DFT results

Formula	Space group	Theory	Result
Pd12GaSn3	P4/mmm, tetragonal	DFT (r2SCAN)	mean Bader charge on palladium atoms -0.28 e; mean Bader charge on gallium atoms 0.67 e; mean Bader charge on tin atoms 0.88 e
IrAuSb4	P2_1/c, monoclinic	DFT (r2SCAN)	mean Bader charge on iridium atoms -0.86 e; mean Bader charge on gold atoms -0.72 e; mean Bader charge on antimony atoms 0.39 e
Pt2In14Ga3O8F15	R-3, rhombohedral	DFT (r2SCAN)	mean Bader charge on platinum atoms -1.37 e; mean Bader charge on indium atoms 1.37 e; mean Bader charge on gallium atoms 2.01 e; mean Bader charge on oxygen atoms -1.32 e; mean Bader charge on fluorine atoms -0.80 e
SrHfZn4	P6/mmm, hexagonal	DFT (r2SCAN)	mean Bader charge on strontium atoms 1.39 e; mean Bader charge on hafnium atoms 1.41 e; mean Bader charge on zinc atoms -0.70 e